Simulation summary

Cu2CoSn (space group Fm-3m) by r2SCAN meta-GGA => ρ_calc 8.99 g/cm³, formation energy with respect to competing phases 182 meV atom⁻¹, crystal binding energy relative to isolated atoms 3.76 eV/atom, total density of states (TDOS) at E_F 0.24 per eV per atom